a regular O atom (as a self-trapping site) near the interface of SiO2 on Si3N4, 1.7 Å into the amorphous SiO2 from interface 2, at a site bonded to 2 Si by TASK (remark: one site in one model; shallow levels aren't counted) => stable charge across the gap of amorphous Si3N4 0.00 e